Computed values

[RPBE on rescaled r2SCAN geometries] Ru2Si (Pnma), free-standing 0.45 nm diameter [010] nanowire, 5 atoms per repeat, as Ru3Si2, 300 K, current along the wire (remark: not checked against measurements): ballistic conductance G_b with E_F shifted by -0.2 eV = 1.29 G₀, ballistic conductance G_b with E_F shifted by -0.1 eV = 1.59 G₀, ballistic conductance G_b with E_F shifted by +0.1 eV = 2.31 G₀, ballistic conductance G_b with E_F shifted by +0.2 eV = 2.67 G₀
[RPBE//rev-vdW-DF2] the reaction H2* → 2 H* on Al-terminated γ-TiAl(110) (remark: a lower path, on which other bonds change too, may exist): barrier height from the adsorbed reactant to the transition state = 1.04 eV, transition-state level on the energy profile, with the gas-phase reactant as zero = 1.04 eV
[r2SCAN on HSE06 geometries] cubic GaP, Vac_P defect, charge +2, spin 1/2, about C3v symmetry, nucleus: P with 4 Ga at 2.35 to 2.36 Å, 5.77 Å from the atom with the most spin, mean of 3 alike (remark: this charge is never the stable one): atomic spin population (Voronoi partitioning) = 0.008 electrons
[r2SCAN meta-GGA] bromine-terminated silicon (100) in the 2×1 reconstruction (one Br at each end of every dimer), one impact of a neutral 5 eV H atom, incident along the normal, aimed at a point 0.1 Å from the highest Si atom, on a line that passes 0.77 Å from Br 2.1 Å above the top and 0.10 Å from Si at the top, slab at 0 K (remark: not checked against measurements; a longer run might end differently; one trajectory, not a mean): lasting energy change (of the relaxed slab holding the H and whatever left it, at rest, over the untouched slab and the free projectile) = -0.95 eV
[HISS + transition-state theory with r2SCAN prefactors] interstitial H in a non-crystalline In-Ga-Zn mixed oxide (In:Ga:Zn = 1:3:2 by moles of metal), 168-atom sample no. 1 (remark: a learned potential made the glass; the activation energy is too high, to judge by measurements; the highest saddle's energy is only estimated): Arrhenius activation energy of the defect diffusivity (q = +1, 100–400 °C) = 1.46 eV, log D_0 (base 10, D_0 in cm²/s) from the Arrhenius relation D = D_0 exp(-E_a/kT), q = +1, 100 to 400 °C = -1.0
[ωB97M-V//ωB97X-D3(BJ)] gaseous Sn(NH2)3, name: triamidotin (remark: a structure keeps a stray imaginary mode): change in cation energy upon geometry optimization from the neutral structure = -0.98 eV
[r2SCAN meta-GGA] amorphous form of InGaZnO₄, O atom (bonded to 2 In and 1 Ga; 3.52 Å from the defect) at an O vacancy (charge +2; the missing O was bonded to 2 In and 1 Zn; nearest metals In at 1.9 Å, In at 2.3 Å, Zn at 2.4 Å, Ga at 3.4 Å and Ga at 3.5 Å) (remark: not checked against measurements; a learned potential made the glass; includes a lasting rearrangement of the glass; without the cell's charged background, about 0.2 eV higher per unit of positive charge; with the core hole its sign may differ): O 1s XPS binding energy shift (initial-state approximation) referenced to the mean of all O sites in the defect-free film = -0.59 eV, defect-induced initial-state shift in the O 1s binding energy of the same atom = -0.09 eV
[HSE06 hybrid DFT] alpha-quartz SiO₂ (P3₂21, no. 154), (Cuᵢ–N_O) defect complex, in its lowest form at each charge (remark: energies and stresses disagree on it; not checked against measurements): rate of change with pressure of E_T − E_V for the (+2/+1) level = 47 meV/GPa, pressure derivative of the (+2/+1) level depth below the conduction-band minimum = 58 meV/GPa
[r2SCAN with HSE06 band edges] rutile TiO₂ (P4₂/mnm, no. 136), Liᵢ defect, with the pure elements as reservoirs (remark: a lower state may be missing; not checked against measurements): E_form (E_F at midgap) = -2.61 eV, most stable charge state with the Fermi level at midgap = 1 e
[RPBE//rev-vdW-DF2] reaction Ru(CH2CHCHCH2)(PhEt)* → Ru(PhEt)* + CH2CHCHCH2* on Ru(0001), PhEt: ethylbenzene (remark: this method puts whole depositions too far uphill): Δ_rE for separately adsorbed species = -1.30 eV
[scalar-relativistic r2SCAN] free pair of neutral neon and niobium atoms, lowest electronic state found: E(next) − E(lowest) for the electron configurations found at R = 2.2 Å = 0.60 eV, E(next) − E(lowest) for the electron configurations found at R = 2.4 Å = 0.39 eV, E(next) − E(lowest) for the electron configurations found at R = 2.6 Å = 0.25 eV
[r2SCAN on HSE06 geometries] θ-Al2O3 (C2/m), vacancy of Al, charge +2, spin 3/2, on the Al site with 4 O at a mean 1.77 Å, about C1 symmetry, nucleus: O with 3 Al at 1.76 to 1.84 Å, 7.68 Å from the atom with the most spin (remark: a lower, rearranged state exists; the state is in doubt; the ground state is unsure): C_Q(¹⁷O) = 3.71 MHz, atomic spin population (Voronoi partitioning) = 0.038 electrons
[HSE06 ΔSCF on r2SCAN geometries] cubic boron monoarsenide (F-43m, No. 216), Zn atom occupying a B lattice site, charge -1, atom: As with 3 B at 2.05 Å and 1 Zn at 2.27 Å, 2.3 Å from the defect (remark: such values missed their lab check): As 3d core-level shift relative to the perfect crystal = -1.13 eV
[r2SCAN+rVV10 on r2SCAN geometries] Cu (Fm3̄m, no. 225), cleavage through a sheet of Y on Cu sites in the (111) plane, 4.52 Y per nm² or 1 per 4 primitive cells of the plane, neutral cell, cut between atomic planes 2.06 Å apart (remark: not checked against measurements): change in unrelaxed cleavage energy per Y atom with respect to the pristine crystal = -1.64 eV, maximum traction under rigid separation (estimated at the r2SCAN peak-traction opening) = 11.8 GPa, estimated change in peak cohesive stress (σ_max − σ_max,pure)/σ_max,pure at the r2SCAN peak-traction opening = -50.9 %
[ωB97M-V//r2SCAN+rVV10] adsorbed AsH₃ on clean MgO(100), coverage 0.71 per nm², intact (remark: not checked against measurements): E_slab+ads − E_slab − E_ads,free = -0.33 eV
[r2SCAN+rVV10] amorphous HfO2, one He atom, at one cell's bottleneck, in a ring of 4 Hf and 4 O atoms, centred 1.2 Å from the nearest atom of the undisturbed glass, closest contact He to Hf 2.06 Å, at the transition state (remark: a learned potential made the glass; bonds of the glass change): net atomic charge on He (Bader) = -0.04 e, displacement of the most displaced atom of the amorphous host = 1.08 Å, E_strain (glass) = 1.08 eV